a mean-field microkinetic model on r2SCAN+rVV10//rev-vdW-DF2 (worse than guessing on published processes) predicts that thermal ALD of TiSi2 on Si-terminated C49-TiSi2(021) (axes a < c < b) from Ti(CH3CH(CH3)O)4, then Si2Cl6, then H2 (doses: 10 Pa for 2 s then 100 Pa for 10 s then 100 Pa for 10 s, with 5 s purges) (remark: this model missed its lab check; growth from the precursor alone may be false; the model has no sink for the precursor's carbon, so any that stays limits growth; no growth of TiSi2, with solid SiO2 favoured; that may be false, as this functional puts deposition too far uphill) has a net Si atom uptake per ALD cycle at 100 °C of 0.00 atoms/nm² and a net Ti atom uptake per ALD cycle at 100 °C of 0.00 atoms/nm².